Computed values

Zr diffusion in bulk fcc Cu
functional: RPBE
remark: the same calculation in r2SCAN missed its lab check
diffusion activation energy Q, including any defect formation: 1.38 eV

Ti diffusion along the Σ5 (310)[001] symmetric tilt grain boundary in fcc Rh
functional: DFT-r2SCAN
remark: this method missed its lab check; may depend on the cell's width
Q along [001] (formation + migration): 1.54 eV
Q along [1-30] (formation + migration): 1.61 eV
minimum activation energy over directions, referenced to bulk diffusion: -2.19 eV
lowest grain-boundary diffusion activation energy relative to bulk, including the segregation energy: -2.36 eV